BaGeSiS4 [P2_1/m], Pm substituting for Ge (Pm_Ge)
functional: r²SCAN+rVV10 with HSE06 band edges
zero phonon line (hole capture at charge 0): 2.66 eV
relaxation energy (hole capture at charge 0): 0.85 eV
mean phonon energy (hole capture at charge 0): 32 meV
lower bound on the Huang Rhys factor (hole capture at charge 0): 26.9
classical barrier to nonradiative capture (hole capture at charge 0): 0.96 eV
emission peak if radiative (hole capture at charge 0): 1.81 eV

BaCu8P4 [I4/m], (001) surface, ending in BaCu8P4 over BaCu8P4
functional: DFT-r2SCAN
surface energy: 1.0 J/m²

Bi2(SeO3)2(SeO4) [C2/c], F on O's site, site 8f at 0.21 0.4 0.02, in equilibrium with the phases into which the crystal would decompose
functional: r²SCAN with HSE06 band edges
formation energy with Fermi level at valence band top (charge +1): -1.05 eV
formation energy with Fermi level at valence band top (charge 0): 1.27 eV
formation energy with Fermi level at valence band top (charge -1): 4.31 eV

LiPtBr4 [P2_1/c]
functional: r²SCAN+rVV10
exfoliation energy: 15.1 meV/Å²
exfoliation energy: 63 meV/atom
layer ionisation energy: 6.34 eV

α-Si3N4 [P31c], Al on Si's site, site 6c at 0.09 0.83 0.29
functional: r²SCAN with HSE06 band edges
remark: further charges may be stable
emission width at 300 K (electron capture at charge 0): 0.64 eV

(100)-oriented Ag3TaTe2Se2 surface [Cmm2], top layer Te, then half a plane of Ag and AgTaSe2
functional: r²SCAN+rVV10
outer atoms move out from slab middle (Te): -0.26 Å

(0001)-oriented Zr5C4O surface [R-3m], top layer half a plane of O, then Zr
functional: DFT-r2SCAN
work function: 4.0 eV

BaZn2(PO4)2 [P2_1/c], Ba-on-Zn antisite defect (Ba_Zn), 4e site (0.43, 0.07, 0.71)
functional: r²SCAN with HSE06 band edges
zero phonon line (electron capture at charge +1): 4.86 eV
relaxation energy (electron capture at charge +1): 1.46 eV
mean phonon energy (electron capture at charge +1): 70 meV
lower bound on the Huang Rhys factor (electron capture at charge +1): 20.8
classical barrier to nonradiative capture (electron capture at charge +1): 1.98 eV
emission peak if radiative (electron capture at charge +1): 3.40 eV

ThSi2-type YSi2 [I41/amd], dilute As solute
functional: DFT-r2SCAN
remark: it replaces Si; with a chemical potential of 0.0 eV for the replaced atom
heat of solution from its element: 0.07 eV

LaCuOS [P4/nmm], Cu–La exchange defect, charge: 0
functional: DFT-r2SCAN
energy to exchange two nearby atoms: 6.51 eV

Ca2B6O11 [P21/c], V on Ca's site, site 4e at 0.42 0.16 0.64
functional: r²SCAN with HSE06 band edges
unpaired electrons (charge +3): 0.00
unpaired electrons (charge +2): 1
unpaired electrons (charge +1): 2
unpaired electrons (charge 0): 3
unpaired electrons (charge -2): 3
unpaired electrons (charge -3): 4

(201)-oriented Ca3V2O8 surface [C2/m], top layer O, then 2 O, from the bulk band edges
functional: DFT-HSE06
ionization potential: 8.0 eV